Computed values

Formula	Symmetry	Case	Method	Remark	Result
zircon (ZrSiO4)	-	oxygen divacancy (V_{O}–V_{O})	HSE06	-	transition level ε(-3/-2) measured from the VBM 6.17 eV; transition level ε(-3/-2) measured down from the CBM 0.28 eV
zinc-blende gallium arsenide	F-43m, no. 216	O–Ga complex (O_{As}–Ga_{As})	HSE06	at or just beyond a band edge in HSE06	transition level ε(+1/+2) measured from the VBM -0.09 eV; transition level ε(+1/+2) measured down from the CBM 1.44 eV
B2 Ba4 N4 O1	Cmce, no. 64	O monovacancy (V_{O})	HSE06	further charges may be stable	transition level ε(+1/+2) measured from the VBM 1.84 eV; transition level ε(+1/+2) measured down from the CBM 2.16 eV; transition level ε(0/+1) measured from the VBM 3.20 eV; transition level ε(0/+1) measured down from the CBM 0.80 eV
monoclinic hafnium oxide	P21/c, no. 14	Ba–Al complex (Ba_{Hf}–Al_{Hf})	HSE06	the host may rearrange around Al_Hf–Ba_Hf(0); the host may rearrange around Al_Hf–Ba_Hf(-1)	transition level ε(-1/0) measured from the VBM 0.84 eV; transition level ε(-1/0) measured down from the CBM 4.85 eV
SiC (silicon carbide)	P3m1, no. 156	H in an interstitial position (H_{i})	r²SCAN with HSE06 band edges	-	transition level ε(-1/+1) measured from the VBM 1.78 eV; transition level ε(-1/+1) measured down from the CBM 0.86 eV
alpha-alumina	R-3c, no. 167	Ti–C complex (Ti_{Al}–C_{Al})	r2SCAN	C_Al–Ti_Al(-1) has rearranged away from the named sites; C_Al–Ti_Al(-3) has rearranged away from the named sites	transition level ε(-3/-1) measured from the VBM 5.00 eV
Ge1 Mg1 O6 Te1	P-31c, no. 163	O monovacancy (V_{O})	HSE06	further charges may be stable	transition level ε(+1/+2) measured from the VBM 1.89 eV; transition level ε(+1/+2) measured down from the CBM 2.84 eV; transition level ε(0/+1) measured from the VBM 2.17 eV; transition level ε(0/+1) measured down from the CBM 2.56 eV
Sr2ZnP2	Cmc21	Li on Zn's site	DD-RSH-CAM	-	transition level ε(-1/0) measured from the VBM 0.02 eV; transition level ε(-1/0) measured down from the CBM 1.65 eV